HfZrTi2O8 in P422 by DFT-PBEsol -> volume 10 Å³/atom
Cd3Te5Zn2 in No. 8, -1.6% biaxial strain in the (100) plane by PET-OMAD-S (machine-learned potential) -> volume 31 Å³/atom